First-principles data

| Formula | Symmetry | Method | Nearest neighbours (Ag–Cl) [Å] |
|---|---|---|---|
| triclinic Ag₅Cl₇ | P-1 | r2SCAN+rVV10 | 2.48 |